Computed values

hafnium niobium selenide (HfNbSe<sub>4</sub>), nanosheet; DFT-PBE (remark: doubtful); DOS near E<sub>F</sub> (about ±0.4 eV): 0.446 states/eV per atom
(0001) B<sub>6</sub>P surface [R-3m], film thickness 7.9 Å; DFT (r2SCAN); valence band maximum below the vacuum level: 5.69 eV